Calculations on Cl4Li2Pb (I-42d, No. 122) with r2SCAN shifted to the HSE06 gap yield a long-wavelength index of refraction of 1.87, a high-frequency dielectric constant of 3.49, an index of refraction n for 589 nm light of 1.92, a static electronic birefringence of 0.044, a refractive-index anisotropy at 589 nm of 0.049 and an Abbe coefficient of 26.
Calculations on BrCdCl (P3m1, No. 156) with r2SCAN+rVV10 shifted to the HSE06 gap yield a long-wavelength index of refraction of 1.93, a high-frequency dielectric constant of 3.72, an index of refraction n for 589 nm light of 1.97, a static electronic birefringence of 0.039, a refractive-index anisotropy at 589 nm of 0.042 and an Abbe coefficient of 30.